Calculated properties

compound & system & theory & remark & d_In–Se for In with CN = 4 [Å] \\
\hline
α-In$_2$Se$_3$-type monolayer of AlInS$_2$Se with S-Al-Se-In-S stacking from the bottom & the polar form is the one with its fourfold metal below, uniform polarization reversal at fixed lattice, at the transition state & r²SCAN+rVV10 & not checked against measurements & 2.52 \\